Calculated properties

r2SCAN run on α-Al2O3 in R-3c, Ru on Al's site, charge -1 (remark: such values missed their lab check, which had only other elements) finished: initial-state chemical shift of the aluminum 2p binding energy for one atom 2.6 Å from the centre of the defect, referenced to the perfect lattice = -0.32 eV, initial-state EB(defective) − EB(pristine) for Al 2p, averaged over 3 atoms 2.8 Å from the defect center = -0.44 eV, initial-state EB(defective) − EB(pristine) for Al 2p, averaged over 3 atoms 3.3 Å from the defect center = -0.52 eV, initial-state EB(defective) − EB(pristine) for Al 2p, averaged over 2 atoms 3.6 Å from the defect center = -0.51 eV
r2SCAN run on 2H-AlN, H–B defect pair (H_i–B_Al), q = +1 (remark: such values missed their lab check, which had only other elements) finished: initial-state EB(defective) − EB(pristine) for Al 2p, averaged over 2 atoms 3.4 Å from the defect center = 0.63 eV